Calculated properties

rev-vdW-DF2 run on reaction Cu(CF3C(O)CC(CF3)O)(vtms)* → Cu(vtms)* + CF3C(O)CC(CF3)O* on Al/Cu-terminated θ-CuAl2(101), vtms: vinyltrimethylsilane, SiC5H12 (remark: the saddle has no imaginary mode on a rigid slab) finished: Cu-O bond length in the transition state (breaking bond) = 2.63 Å, net adsorbate charge at the transition state from Bader analysis = -2.28 e, zero-point energy contribution to the forward activation barrier = 0.00 eV